Simulation summary

Ta2WS2Se4 [P3m1]
functional: OFR2
average DOS within approximately ±0.2 eV of the Fermi level: 0.537 states/eV per atom

MnTiVO4 [Cm], -0.8% biaxial strain in the (010) plane
functional: PBEsol
degree of spin polarisation around EF: -59.65 %
maximum spin magnetic moment on a single atom: 4.130 μ_B
energy difference ΔE with respect to the unstrained lattice: 1.485 meV per atom
mean biaxial stress (tension positive): -2.551 GPa

CaHgGe [P4/nmm]
functional: PET-MAD-S 1.6 (machine-learned potential)
Debye temperature derived from elastic moduli: 203.0 K

MgBe3Se4 [P-43m], +3% biaxial strain in the (001) plane
functional: HSE06
computed bandgap energy: 3.36 eV

Hg4Ag3 [I4/mmm]
functional: PET-OMAD-S (machine-learned potential)
C11: 92.35 GPa
C12: 74.18 GPa
C13: 70.71 GPa
C33: 90.61 GPa
C44: -40.40 GPa

BaBiO3 (barium bismuthate) [Pm-3m], at 6 GPa
functional: LDA
average DOS within approximately ±0.2 eV of the Fermi level: 0.148 states/eV per atom

Zr2Hf2C3N [R-3m]
functional: SevenNet-l3i5 (machine-learned potential)
wavenumber of the lowest-lying optical phonon at the Brillouin zone centre (negative if imaginary): 81.66 cm-1

ZnAl2B6 [P63/mmc]
functional: TM
heat of formation: 0.00 eV per atom

Sc2TiP3 [P-3m1]
functional: MACE-MPA-0 (machine-learned potential)
K0: 106 GPa

Al2WO6 [P-31m]
functional: HSE06
computed bandgap energy: 3.85 eV

orthorhombic beryllium silicon nitride, -0.5% biaxial strain in the (010) plane
functional: HSE06+BSE
real part of the complex refractive index at 589 nm with excitonic effects: 2.144

sigma-phase Ta2Al, +1.2% biaxial strain in the (110) plane
functional: PBEsol
average volume per atom: 17.0 A^3/atom

HfSnMo2O10 [P-1]
functional: MACE-MPA-0 (machine-learned potential)
remark: without LO-TO splitting
highest optical phonon frequency at Γ: 906 cm-1

α-PbO2-type tin dioxide
functional: r²SCAN
heat of formation: -1.89 eV per atom
observed: SnO2 (rutile, P42/mnm): formation enthalpy = -138.8 kcal/mol

ZnY2Cu2 [P4/mbm]
functional: r²SCAN
ρ_calc: 6.155 g/cm3
average nearest-neighbor distance ⟨dNN⟩: 2.679 angstrom
lattice parameter along the a axis: 7.256 angstrom
cell length c: 3.794 angstrom
mean bond length between the Zn site and its 14 nearest neighbours: 3.237 angstrom

WTeO6 [P-3]
functional: LDA
remark: doubtful
hole conductivity effective mass (directional harmonic mean): 8.762 m0

Ca2HfFeO6 [Fm-3m]
functional: PBEsol
K0: 194 GPa

ordered Ba0.25Sr0.75S [P4/mmm]
functional: AM05
remark: without LO-TO splitting
highest optical phonon frequency at Γ: 252 cm-1

ordered Pt3Al0.5In0.5 [P4/mmm], P4/mmm order with 67% unlike pairs
functional: PET-MAD-S 1.6 (machine-learned potential)
average volume per atom: 15.5 A^3/atom

CF2OS [P21/c]
functional: HSE06+D3(BJ)
wavenumber of the lowest-lying optical phonon at the Brillouin zone centre (negative if imaginary): 25.85 cm-1

CoB [Pnma], +1.5% biaxial strain in the (100) plane
functional: TPSS
R(589 nm): 60.53 %
refractive index n (λ = 589 nm): 2.853
optical extinction coefficient at a wavelength of 589 nm: 3.750
refractive index n (λ = 193 nm): 2.075
optical extinction coefficient at a wavelength of 193 nm: 1.977

Hf2Sn3S4Se6 [P3m1]
functional: PET-OMat-S+D3(BJ) (machine-learned potential)
K0: 36 GPa

CS14 [R-3m], at 4 GPa
functional: G0W0+BSE
binding energy Eb of the lowest-energy direct exciton: 0.660 eV
lowest bright exciton energy: 3.114 eV
real part of the complex refractive index at 589 nm with excitonic effects: 2.629

Ga6N4PAs [P3m1]
functional: N12
computed bandgap energy: 0.00 eV

Ti3MoSi4 [Pmmm], -3% biaxial strain in the (001) plane
functional: PBEsol
average DOS within approximately ±0.2 eV of the Fermi level: 0.579 states/eV per atom
energy difference ΔE with respect to the unstrained lattice: 13.50 meV per atom
mean biaxial stress (tension positive): -5.368 GPa

Co4IrPtNi2Al8 [Fmm2]
functional: PBEsol
R(589 nm): 45.74 %
refractive index n (λ = 589 nm): 2.431
optical extinction coefficient at a wavelength of 589 nm: 2.480
refractive index n (λ = 193 nm): 2.188
optical extinction coefficient at a wavelength of 193 nm: 2.295

CrTeBr [R3m]
functional: rVV10
heat of formation: -0.55 eV per atom

TaCo4Al5 [P4/mmm], -0.5% biaxial strain in the (001) plane
functional: r2SCAN+rVV10
average DOS within approximately ±0.2 eV of the Fermi level: 0.383 states/eV per atom
energy difference ΔE with respect to the unstrained lattice: 0.691 meV per atom
mean biaxial stress (tension positive): -1.809 GPa

MgCdSe2 [P3m1]
functional: PBEsol
wavenumber of the lowest-lying optical phonon at the Brillouin zone centre (negative if imaginary): 41.46 cm-1

CdI2-type SiS2 [P-3m1]
functional: B3LYP
computed bandgap energy: 2.73 eV

TeO3 (tellurium trioxide) [R-3c], +4.5% shear strain between [1-100] and [11-20]
functional: HSE06
average nearest-neighbor distance ⟨dNN⟩: 1.899 angstrom
shortest O nearest-neighbour distance: 1.888 angstrom
maximum first-shell bond length around oxygen: 1.923 angstrom

TiCo2Si6 [P-3m1], -1% biaxial strain in the (11-20) plane
functional: r²SCAN
average DOS within approximately ±0.2 eV of the Fermi level: 0.334 states/eV per atom
energy difference ΔE with respect to the unstrained lattice: 2.542 meV per atom
mean biaxial stress (tension positive): -2.978 GPa